compound	symmetry	method	intraband plasma frequency [eV]	root mean square (RMS) electron velocity on the Fermi surface [×10⁵ m/s]	ρ0 × λ [×10⁻¹⁶ Ω m²]	minimum plasma frequency [eV]	Drude plasma energy (maximum over directions) [eV]	ρλ product along the best axis [×10⁻¹⁶ Ω m²]
NiIr3	P-6m2	DFT-r2SCAN	6.14	4.08	6.80	4.13	6.93	5.48
Ag2MnV2Se6	C2/m	DFT-r2SCAN	0.32	1.16	599	0.25	0.37	419